Relaxed structures from a DFT study of the reaction H2* → 2 H* on Ir(111) precovered with 7.8 Cl per nm²

They can include metastable forms and reference structures, such as a clean host or a free molecule. Learned potentials proposed many of the starting structures, and made any amorphous part.

A slab (Cl8Ir96), relaxed in rev-vdW-DF2 with the first 64 atoms held:
104
Lattice="10.9144 0 0 -5.4572 9.4522 0 0 0 27.5" pbc="T T F"
Ir 1.364 0.788 6
Ir 4.093 0.788 6
Ir 6.822 0.788 6
Ir 9.55 0.788 6
Ir 0 3.151 6
Ir 2.729 3.151 6
Ir 5.457 3.151 6
Ir 8.186 3.151 6
Ir -1.364 5.514 6
Ir 1.364 5.514 6
Ir 4.093 5.514 6
Ir 6.822 5.514 6
Ir -2.729 7.877 6
Ir 0 7.877 6
Ir 2.729 7.877 6
Ir 5.457 7.877 6
Ir 0 0 8.228
Ir 2.729 0 8.228
Ir 5.457 0 8.228
Ir 8.186 0 8.228
Ir -1.364 2.363 8.228
Ir 1.364 2.363 8.228
Ir 4.093 2.363 8.228
Ir 6.822 2.363 8.228
Ir -2.729 4.726 8.228
Ir 0 4.726 8.228
Ir 2.729 4.726 8.228
Ir 5.457 4.726 8.228
Ir -4.093 7.089 8.228
Ir -1.364 7.089 8.228
Ir 1.364 7.089 8.228
Ir 4.093 7.089 8.228
Ir 0 1.575 10.456
Ir 2.729 1.575 10.456
Ir 5.457 1.575 10.456
Ir 8.186 1.575 10.456
Ir -1.364 3.938 10.456
Ir 1.364 3.938 10.456
Ir 4.093 3.938 10.456
Ir 6.822 3.938 10.456
Ir -2.729 6.301 10.456
Ir 0 6.301 10.456
Ir 2.729 6.301 10.456
Ir 5.457 6.301 10.456
Ir -4.093 8.665 10.456
Ir -1.364 8.665 10.456
Ir 1.364 8.665 10.456
Ir 4.093 8.665 10.456
Ir 1.364 0.788 12.684
Ir 4.093 0.788 12.684
Ir 6.822 0.788 12.684
Ir 9.55 0.788 12.684
Ir 0 3.151 12.684
Ir 2.729 3.151 12.684
Ir 5.457 3.151 12.684
Ir 8.186 3.151 12.684
Ir -1.364 5.514 12.684
Ir 1.364 5.514 12.684
Ir 4.093 5.514 12.684
Ir 6.822 5.514 12.684
Ir -2.729 7.877 12.684
Ir 0 7.877 12.684
Ir 2.729 7.877 12.684
Ir 5.457 7.877 12.684
Ir 5.464 0.011 14.899
Ir -1.358 2.374 14.899
Ir 1.356 2.35 14.908
Ir 4.108 2.357 14.898
Ir -2.714 4.721 14.899
Ir 2.736 4.737 14.898
Ir 5.449 4.713 14.908
Ir -4.086 7.1 14.899
Ir -1.373 7.077 14.907
Ir 1.379 7.083 14.899
Ir -5.442 9.446 14.899
Ir 2.721 9.439 14.907
Ir 2.748 0.006 14.953
Ir 6.84 2.368 14.954
Ir 0.019 4.732 14.954
Ir 4.111 7.094 14.954
Ir 0.028 1.581 17.062
Ir 2.744 1.554 17.078
Ir 5.486 1.579 17.146
Ir 8.184 1.585 17.075
Ir -1.335 3.942 17.146
Ir 1.363 3.948 17.075
Ir 4.121 3.944 17.062
Ir 6.837 3.917 17.079
Ir -2.701 6.307 17.064
Ir 0.015 6.28 17.079
Ir 2.757 6.305 17.147
Ir 5.456 6.31 17.076
Ir 4.109 8.642 17.079
Ir -4.064 8.668 17.145
Ir -1.366 8.674 17.076
Ir 1.391 8.67 17.063
Cl 9.528 0.767 18.98
Cl 2.705 3.128 18.979
Cl 6.798 5.493 18.98
Cl -0.022 7.857 18.98
Cl 5.679 1.695 19.46
Cl -1.144 4.058 19.46
Cl 2.949 6.421 19.461
Cl -3.872 8.784 19.46
